Calculated properties

| crystal | case | method | remark | log10 of the reaction probability per collision from the gas (300 °C, if the layer doesn't block it) |
|---|---|---|---|---|
| the reaction Ni(tmeda)Cl2* → NiCl2* + tmeda* on Ni/Si-terminated NiSi(111) precovered with 2.6 H per nm² | 1.54 nm² cell, tmeda: tetramethylethylenediamine | harmonic transition-state theory on r²SCAN+rVV10//rev-vdW-DF2 | the same calculation in rev-vdW-DF2 missed its lab check on clean surfaces' barriers; the path may rise further; any barrier to entering the layer is left out; only an estimate, as no saddle converged; may be too fast, as any rise to the separated fragments isn't counted; may be bound too weakly, as this method favours another spin | 0.0 |
| reaction AlH3(N(CH3)3)* → AlH2(N(CH3)3)* + H* on Rh(111) precovered with 1.9 acac per nm² | 1.57 nm² cell, acac: acetylacetonate | harmonic transition-state theory on r²SCAN+rVV10//rev-vdW-DF2 | the same calculation in rev-vdW-DF2 missed its lab check on clean surfaces' barriers; the slab's lower magnetic state isn't used; may be too fast, as any rise to the separated fragments isn't counted | 0.0 |